Calculated properties

Task: estimate the r2SCAN result for substitutional Cd solute on the Ru site at a coherent (111) twin boundary in Ru [No. 225] (remark: this method missed its lab check; the reference site may not be converged).
Answer: change in the fault energy per 1% of sites (estimated for a dilute random solution) 13.9 mJ/m²